compound; space group; case; theory; cell volume per atom [Å³/atom]
BaSnCO; P3m1; under 1 GPa pressure; GGA-PBE; 21.6
ZrTiS4; P-3m1; -; DFT-LDA; 19.1
GeSnSSe; Amm2; at 6 GPa; r²SCAN; 21.0
Y3GaN4; C2/m; under 6 GPa pressure; GGA-PBE; 13.2
AgCu4NiSn2; Amm2; -; MACE-MPA-0 (machine-learned potential); 15.0
Cd4As2S; P3m1; under biaxial strain of -2% in the (0001) plane; MACE-MPA-0 (machine-learned potential); 29.7
MgZnO2; P3m1; -; r²SCAN; 11.8
SmB5P; P4mm; +2.4% [001] uniaxial strain; SevenNet-0 (machine-learned potential); 11.8